r2SCAN predicts that the N dopant at the O site of amorphous In-Ga-O with cation ratio In:Ga = 1:2 (n-type limit (EF at the CBM), chemical potentials set by ½N2 and ½O2, original first shell of the O site: Ga at 1.78 Å, In at 2.05 and 2.12 Å) (remark: a learned potential made the glass; not checked against measurements, and a related check on crystals missed; one site in one model; includes a lasting rearrangement of the glass; the holes would rather be in the valence band) has a formation energy (charge +1) of 6.39 eV.

r2SCAN gives monoclinic (P21/c) HfO2 with Y on 6.25% of the cation sites and F on 3.12% of the anion sites (stress-free, one quasi-random Hf30Y2O62F2 cell) (remark: not checked against measurements) an energy relative to the polar Pca21 phase of -52.9 meV per formula unit.

r²SCAN-D4/SMD//B3LYP-D4 with no outer waters predicts that the reaction [Ga(H2O)6]³⁺ + C4H5NO4²⁻ ⇌ [Ga(C4H5NO4)(H2O)3]⁺ + 3 H2O in aqueous solution (ligand, in any protonation state: L-aspartate) (remark: the same calculation in ωB97M-V/SMD missed its lab check; the method's mean absolute error on like measurements is 8.8 log units) has a log10 of the binding constant at 25 °C of 33.7.

r²SCAN with HSE06 band edges gives Br on O's site in beta-Ga2O3 in C2/m (on the 4i site with 3 Ga neighbours at a mean 1.91 Å) (remark: a further charge may be stable; this method missed its lab check) a lowest stable charge of 0.00 e.

r²SCAN+rVV10 gives acetone adsorbed on amorphous SiO2 with 4.1 F per nm² (molecular adsorption, coverage 0.69 nm⁻²) (remark: one small patch, and a learned potential made the glass; the surface is metastable, as it has a lower form; at best metastable, as a reacted form is lower in r2SCAN+rVV10) a deformation energy of the surface of 0.10 eV, a deformation energy of the adsorbate of 0.01 eV, an interaction energy of the deformed adsorbate and surface of -0.78 eV and a nonlocal dispersion term of the adsorption energy of -0.41 eV.

rev-vdW-DF2//r²SCAN+rVV10 predicts that the reaction LaH* + F* + H2(g) → LaH2* + HF(g) at a top La atom (originally bonded to 9 F) on (0001)-oriented LaF3 surface (1.33 nm² supercell) (remark: not checked against measurements) has a reaction energy of the ligand's uptake of 2.39 eV.

LAK gives zvyagintsevite (Pd3Pb) (at the r2SCAN equilibrium geometry) a ballistic conductance per area (across the (001) plane) of 0.134 ×10¹⁵ S/m², a ballistic conductance per area (across the (110) plane) of 0.141 ×10¹⁵ S/m² and a ballistic conductance per area (across the (111) plane) of 0.142 ×10¹⁵ S/m².

ωB97M-V//PBE0-D3(BJ) gives the gas-phase reaction WCl3(OiPr)3 → WCl2(OiPr)3 + Cl (remark: the functionals disagree widely) a bond dissociation enthalpy at 298 K of 279.5 kJ/mol, a Gibbs energy of reaction at 298 K and 1 bar of 234 kJ/mol, a Gibbs energy of reaction at 500 K and 1 bar of 204 kJ/mol and a Gibbs energy of reaction at 700 K and 1 bar of 173 kJ/mol.

r2SCAN predicts that S substituting for Si at the coincidence interface of Si-terminated CoSi2(111) with bcc Ta(110) (one impurity atom per 1.22 nm², near-coincidence match of 5:8 surface cells, in-plane rotation 24.7°, misfit accommodated by straining the tantalum 0.5% and -1.5%) (remark: this method missed its lab check; an idealized interface, with no sites tried inside the Ta; the conductor would break within itself first) has a Rice-Wang change in the work of separation per solute atom (negative if embrittling) (solute on the CoSi2 fracture surface) of -1.08 eV and a change in the work of separation per area (solute on the CoSi2 fracture surface) of -0.14 J/m².

r2SCAN gives one extra K atom in porous carbon-doped silicon oxide (SiCOH) with two methyl groups for each three Si (q = 0 e, averaged over the simulation cells) (remark: the glass is a bond-switching model; charge or spin leaves the guest in some cells) a Bader charge of K (at the transition state of migration) of 0.45 e, a net spin moment (at the transition state of migration) of 1 μB, a distance from K to its nearest atom (at the transition state of migration) of 2.94 Å and a strain energy of the glass (at the transition state of migration) of 0.13 eV.

rev-vdW-DF2 gives Ru in place of one Ta atom 1.3 Å below the Al-terminated Al3Ta(110) surface (remark: this method missed its lab check on pure metals) a substitution energy (Ru taken from solid Ru, Ta returned to solid Ta) of 0.09 eV and a segregation energy (from the like site 4.0 Å deep, negative if this site is favored) of 0.07 eV.

ωB97M-V//ωB97X-D3(BJ) gives gaseous Ga(NCO)3 (name: tris(isocyanato)gallium) a N 2p share of the orbital emptied by vertical ionization of 62 %, a O 2p share of the orbital emptied by vertical ionization of 34 % and a root-mean-square radius of the orbital emptied by vertical ionization of 2.6 Å.

HSE06 (partly with r²SCAN force constants) + T-matrix and Boltzmann transport predicts that Te replacing P (Te_P) in zinc-blende indium phosphide in F-43m, No. 216 (net charge +1 per defect, number density 1 x 10^20/cm^3, scattering by free charge carriers excluded) (remark: the same calculation in r2SCAN missed its lab check on dopants that give free carriers) has a lattice thermal conductivity at 300 K (with only the defect's mass change) of 35.7 W/(m K).

r²SCAN+rVV10 predicts that a free-standing (100) slab of monoclinic (P21/c) Hf0.5Zr0.5O2 with 6 cation layers (interleaved Hf and Zr planes, top and bottom surfaces each with 2 HF adsorbed per 27 Å² cell) (remark: not checked against measurements; sensitive to the arrangement of H) has a magnitude of the difference between its faces' vacuum levels of 0.00 eV and a change in ionisation energy from the bare film (from the bulk band edge, mean of both faces) of 0.11 eV.

RPBE//PBE0-D3(BJ) gives the gas-phase reaction SiH3OCH(CH3)2 → CH3CHCH2 + SiH3OH (remark: not checked against measurements) a reaction enthalpy at 298 K of 29.2 kJ/mol.

r2SCAN gives the 30° Shockley partial dislocation in cubic carbon in Fd-3m, No. 227 (Burgers vector 1/6⟨112⟩, line along ⟨110⟩, glide plane (111), core structure: shuffle set, without the glide set's core column, dipole array with cores 12 Å apart) (remark: not checked against measurements) a shortest C-C bond (at the core) of 1.46 Å and a longest C-C bond (at the core) of 1.63 Å.

optB88-vdW on rev-vdW-DF2 geometries gives an ordered monolayer of the amine C6H7N (R-NH2 → RNH2*, R = phenyl) on bare Co(0001) (remark: this kind of calculation missed its lab check) a packing density with the lowest energy per molecule (out of 3.17, 3.81 and 4.76) of 3.17 molecules/nm².

r²SCAN on r²SCAN+rVV10 geometries gives a surface O atom (bonded to H and Zr, and to Si of the adsorbate; donating an H bond to Cl; 0.4 Å above the adsorbate-free surface's top heavy atom) beside reacted Si(nPr)Cl3 (split into C3H7Cl2Si (on O and Zr) and Cl (on Zr)) on ZrO2(-111) (monoclinic, hydroxylated, bridging OH at 4.5 nm⁻²) (θ = 0.75 nm⁻²) (remark: other products may be lower) a Bader charge of O (ground state) of -1.47 e and a Bader charge of O (with the core hole, counting its charge) of -0.90 e.

PBE0-D3(BJ)/SMD//B3LYP-D4 predicts that the wet-etch step in which aqueous F⁻ breaks the Si-Cl bond of SiH(SiH3)2-Cl (a model cluster for silicon previously etched with a halogen) (associative pathway, 3 additional explicit waters, etchant concentration 1 mol/L) (remark: this method missed its lab check; rough, as its top isn't a saddle) has a Gibbs energy barrier at 25 °C (largest rise from the reactants or any minimum reached first) of 38.5 kJ/mol and a log10 of the Eyring rate per bond in s⁻¹ (25 °C, 1 mol/L of etchant) of 6.1.

ωB97M-V//r²SCAN+rVV10 with a CCSD(T) cluster correction predicts that the reaction SiH2CH3* → SiH* + CH4(g) (elimination from an adsorbed fragment; the group's CH3 leaves with one of its own H atoms) at the two atoms of one dimer (Ge-SiH2CH3 and Ge-H) on 2×1-reconstructed Ge(001), otherwise H-terminated (2.56 nm² supercell) (remark: not checked against measurements) has a reaction energy (to the separated products) of 1.84 eV, a reaction energy (to the adsorbed products, before desorption) of 1.63 eV and a desorption energy of the gaseous product of 0.20 eV.

DD-PBE0 on HSE06 geometries gives a vacancy of B in h-BN in P63/mmc (at the measured lattice, charge -2, spin 1/2, about Cs symmetry, nucleus: N with 2 B at 1.39 to 1.40 Å, with the most spin, mean of 2 alike) an isotropic ¹⁴N hyperfine coupling a of 101 MHz, an axial ¹⁴N hyperfine coupling b (A∥ = a + 2b) of 22.1 MHz and a net spin on the atom (in its Voronoi cell) of 0.447 electrons.

LAK on r²SCAN geometries gives an O atom (bonded to 3 In and 1 Zn; 2.80 Å from the defect) at an O vacancy holding two H (charge +2; as one H on metal and a hydroxyl; the missing O was bonded to 3 In; nearest metals In at 1.8 Å, In at 2.5 Å, In at 2.7 Å, Zn at 3.3 Å and In at 3.5 Å) in a-In–Ga–Zn–O with cation ratio In:Ga:Zn = 3:1:1 (remark: such values missed their lab check; a learned potential made the glass) a quadrupole coupling C_Q of ¹⁷O of 2.22 MHz.

r²SCAN+rVV10 predicts that Cr at an interstitial site (Cr_i) in orthorhombic GeAsSe in Pnna, No. 52 (remark: this charge state isn't settled) has a distance from the Cr atom to its nearest neighbour, Se (charge +2) of 2.58 Å, a distance from the Cr atom to its nearest neighbour, Se (charge +1) of 2.54 Å, a distance from the Cr atom to its nearest neighbour, Se (charge 0) of 2.53 Å, a distance from the Cr atom to its nearest neighbour, Se (charge -1) of 2.53 Å, a distance from the Cr atom to its nearest neighbour, Se (charge -2) of 2.47 Å and a distance from the Cr atom to its nearest neighbour, Se (charge -3) of 2.42 Å.

r²SCAN-D4//ωB97X-D3(BJ) predicts that the gas-phase dissociation 4-MeOC6H4NH2 → C7H8NO (SMILES COc1ccc([NH])cc1) + H (parent molecule: 4-methoxyaniline) (remark: not checked against measurements) has a bond dissociation energy at 0 K of 3.53 eV.

r²SCAN+rVV10 gives the C2H4/α-Al2O3(0001) adsorption system, fluorinated surface with 15.3 bridging fluorine atoms/nm² (molecular adsorption, coverage 0.73 nm⁻²) a net Bader charge on the adsorbate of 0.02 e and a vacuum level shift on adsorption of -0.02 eV.

RPBE//PBE0-D3(BJ) gives the gas-phase reaction Mo2F10 → 2 MoF5 (remark: not checked against measurements; a ground state's spin is unsure) a dissociation enthalpy at 298 K of 35.9 kJ/mol.

ωB97M-V/SMD//B3LYP-D4 predicts that Si–O bond cleavage in Si(OSiH3)F2-OSiH3 (a cluster model of SiO2) by H3PO4 together with H3O⁺ in aqueous solution (3 additional explicit water molecules, 1 M preassociated etchant, associative pathway) (remark: this method missed its lab check) has an electronic energy of the reactant complex relative to the separated reactants of -38.7 kJ/mol, an electronic energy of the first transition state relative to the separated reactants (Si-O forms) of -20.1 kJ/mol, an electronic energy of the first intermediate relative to the separated reactants (adduct) of -24.8 kJ/mol, an electronic energy of the second transition state relative to the separated reactants (H transfer) of -7.9 kJ/mol, an electronic energy of the second intermediate relative to the separated reactants (adduct) of -15.8 kJ/mol and an electronic energy of the third intermediate relative to the separated reactants (adduct) of -13.2 kJ/mol.

PBE0-D3(BJ)//ωB97X-D3(BJ) predicts that the gas-phase dissociative ionization e⁻ + AlF3(SMe2) → AlF3⁺ + Me2S + 2 e⁻ (remark: not checked against measurements) has a thermochemical threshold energy at 0 K of 15.31 eV.

scalar-relativistic Hartree-Fock predicts that the In–Lu pair (neutral atoms, isolated) (collision treated classically, repulsive wall only, lowest state found, as a function of relative translational energy) (remark: not checked against measurements) has a momentum-transfer cross section (at 100 eV) of 5.50 Å², a momentum-transfer cross section (at 300 eV) of 3.46 Å², a momentum-transfer cross section (at 1000 eV) of 1.99 Å² and a momentum-transfer cross section (at 3000 eV) of 1.12 Å².

r2SCAN predicts that an O atom (bonded to 1 In, 1 Ga and 2 Zn at 1.83 to 2.61 Å) in amorphous InGaZnO4 of low density (5.53 g/cm³) (defect-free, quenched sample 7) (remark: such values missed their lab check; a learned potential made the glass) has a quadrupole coupling C_Q of ¹⁷O of 2.87 MHz and a field-gradient asymmetry η of 0.85.

optB88-vdW//r²SCAN+rVV10 predicts that an inhibitor layer of methoxytrimethylsilane (bound by SiMe3(OMe) → SiC4H11O* + ½ H2) on pristine Ru(0001) (surface cell area 1.57 nm²) (remark: r2SCAN+rVV10 missed its lab check on layers' densities and losses) has a reaction energy per added molecule (from 0 to 0.6 per nm²) of -0.93 eV.

PBEsol gives a 2-atom Cu cluster on hydroxylated monoclinic HfO2(-111), with 2.3 terminal OH and 2.3 bridging OH per nm² (lowest form found, unreacted with the surface) (remark: the same calculation in r2SCAN+rVV10 missed its lab check) a binding energy per atom against isolated adatoms (positive if bound) of 1.17 eV, an energy to detach one atom as an isolated adatom of 2.35 eV, an energy per atom relative to the bulk metal of 1.69 eV and a binding energy per atom against free atoms (positive if bound) of 2.38 eV.